Computed values

Compound  Symmetry  Case  Functional  Remark  Result
Mg4La5Al  P4/mmm  neutral Mg antisite on the Al site, 40-atom supercell  r2SCAN  -  mean outward shift of the defect site's first shell of neighbours 0.074 Å; largest shift of a host atom 0.074 Å
ordered In0.375Ga0.625As  R3m  neutral As monovacancy (site 6 of 8), 48-atom supercell  r2SCAN  doubtful: the cells may differ in a second way, such as a distortion that only some of them made, so their differences needn't come from the stated change  mean outward shift of the defect site's first shell of neighbours -0.098 Å; largest shift of a host atom 0.659 Å
RbAuS2O8  P-1  neutral O monovacancy (site 2 of 4), 36-atom supercell  HSE06  -  mean outward shift of the defect site's first shell of neighbours -0.374 Å; largest shift of a host atom 1.197 Å
Hf6CuZn5  C2/m  neutral Zn monovacancy (site 3 of 3), 24-atom supercell  r2SCAN  -  mean outward shift of the defect site's first shell of neighbours -0.082 Å; largest shift of a host atom 0.107 Å
SbP5  Cm  neutral P vacancy (site 4 of 5), 60-atom cell  r²SCAN+D3(BJ)  -  mean outward shift of the defect site's first shell of neighbours -0.273 Å; largest shift of a host atom 0.401 Å
CaZrCu2  P4/mmm  neutral Cu-on-Zr antisite, 32-atom cell  r2SCAN  -  mean outward shift of the defect site's first shell of neighbours -0.090 Å; largest shift of a host atom 0.120 Å
SnGe2C  P-6m2  neutral Sn monovacancy, 32-atom supercell  r2SCAN  doubtful: the result may have an error that comes from the set-up or the analysis  mean outward shift of the defect site's first shell of neighbours 0.261 Å
Ba3Fe3Si2TaO14  P321  neutral Si vacancy, 46-atom cell  r2SCAN  not the ground state  mean outward shift of the defect site's first shell of neighbours 0.018 Å; largest shift of a host atom 1.291 Å
Cd5ZnS2Te4  P3m1  neutral Te monovacancy (site 3 of 4), 48-atom supercell  r2SCAN  -  mean outward shift of the defect site's first shell of neighbours -0.378 Å; largest shift of a host atom 0.649 Å
TiPt4Se8Te2  P3m1  neutral Te monovacancy (site 1 of 2), 45-atom supercell  r²SCAN+D3(BJ)  -  mean outward shift of the defect site's first shell of neighbours -0.069 Å; largest shift of a host atom 0.128 Å
In4N2PAs  P-42m  neutral P monovacancy, 32-atom supercell  r2SCAN  -  mean outward shift of the defect site's first shell of neighbours -0.239 Å; largest shift of a host atom 0.457 Å
ZrCd  P4/nmm  neutral Cd monovacancy, 36-atom supercell  r2SCAN  -  mean outward shift of the defect site's first shell of neighbours -0.028 Å; largest shift of a host atom 0.073 Å
Ca2IrB  R3m  neutral Ir monovacancy, 28-atom supercell  r2SCAN  -  mean outward shift of the defect site's first shell of neighbours 0.365 Å; largest shift of a host atom 0.367 Å
AgBiW2O8  C2/m  neutral O vacancy (site 2 of 5), 24-atom cell  r2SCAN  -  mean outward shift of the defect site's first shell of neighbours -0.280 Å; largest shift of a host atom 1.289 Å
InGa5As3Sb3  Pmm2  neutral As monovacancy (site 3 of 3), 24-atom supercell  r2SCAN  -  mean outward shift of the defect site's first shell of neighbours -0.021 Å; largest shift of a host atom 0.629 Å
Ta3V2CN4  P-6m2  neutral C vacancy, 40-atom cell  r2SCAN  -  mean outward shift of the defect site's first shell of neighbours 0.070 Å; largest shift of a host atom 0.084 Å
Ba3In2WO9  P-3m1  neutral Ba monovacancy (site 1 of 2), 45-atom supercell  r2SCAN  -  mean outward shift of the defect site's first shell of neighbours 0.129 Å; largest shift of a host atom 0.193 Å
Ta4V2C3  P3m1  neutral Ta monovacancy (site 2 of 4), 36-atom supercell  r2SCAN  -  mean outward shift of the defect site's first shell of neighbours 0.040 Å; largest shift of a host atom 0.077 Å
Hf6MnSn2  P-62m  neutral Hf monovacancy (13-fold site), 27-atom supercell  r2SCAN  -  mean outward shift of the defect site's first shell of neighbours -0.028 Å; largest shift of a host atom 0.172 Å
IrB  P63/mmc  neutral Ir monovacancy, 32-atom supercell  r2SCAN  -  mean outward shift of the defect site's first shell of neighbours 0.052 Å; largest shift of a host atom 0.053 Å
Al3PSb2  Pm  neutral Sb monovacancy (site 2 of 4), 48-atom supercell  r2SCAN  -  mean outward shift of the defect site's first shell of neighbours -0.182 Å; largest shift of a host atom 0.647 Å
ordered Hg0.25Zn0.75S0.75Se0.25  R3m  neutral Se monovacancy (next to 4 Zn), 48-atom supercell  HSE06  -  mean outward shift of the defect site's first shell of neighbours -0.301 Å; largest shift of a host atom 0.583 Å
Sr2SnGe2  P4/mbm  neutral Sn monovacancy, 30-atom supercell  r2SCAN  doubtful: the cell's symmetry or starting geometry may have kept it from a lower structure  mean outward shift of the defect site's first shell of neighbours -0.001 Å; largest shift of a host atom 0.054 Å
Mo2PtAl9  R3  neutral Mo monovacancy (next to 12 Al), 48-atom supercell  r2SCAN  -  mean outward shift of the defect site's first shell of neighbours 0.015 Å; largest shift of a host atom 0.111 Å
TiTa2Nb3Ru6  I4mm  neutral Ti antisite on the Nb site (next to 1 Nb, 8 Ru, 1 Ta and 4 Ti), 24-atom supercell  r2SCAN  -  mean outward shift of the defect site's first shell of neighbours -0.011 Å; largest shift of a host atom 0.023 Å
K3AlO3  C2/m  neutral Al vacancy, 28-atom cell  r2SCAN  -  mean outward shift of the defect site's first shell of neighbours 0.298 Å; largest shift of a host atom 0.393 Å
YAgS2  Pnma  neutral Y monovacancy, 32-atom supercell  PBEsol  -  mean outward shift of the defect site's first shell of neighbours 0.226 Å; largest shift of a host atom 2.844 Å
ordered Hf0.5Zr0.5N  P-6m2  neutral N monovacancy, 48-atom supercell  r2SCAN  -  mean outward shift of the defect site's first shell of neighbours 0.036 Å; largest shift of a host atom 0.085 Å
TaMo3Se7Te  P3m1  neutral Se antisite on the Mo site (site 2 of 3), 36-atom supercell  r²SCAN+rVV10  -  mean outward shift of the defect site's first shell of neighbours 0.156 Å; largest shift of a host atom 0.213 Å
TiMn2  Fd-3m  neutral Ti monovacancy, 24-atom supercell  r2SCAN  doubtful  mean outward shift of the defect site's first shell of neighbours -0.033 Å; largest shift of a host atom 0.053 Å
In4GaAl3Sb8  P1  neutral In vacancy (site 3 of 4), 32-atom cell  PBEsol  -  mean outward shift of the defect site's first shell of neighbours -0.477 Å; largest shift of a host atom 0.586 Å
Sb2SnSe5  P1  neutral Sb vacancy (site 1 of 2), 32-atom cell  r²SCAN+D3(BJ)  -  mean outward shift of the defect site's first shell of neighbours -0.549 Å; largest shift of a host atom 1.878 Å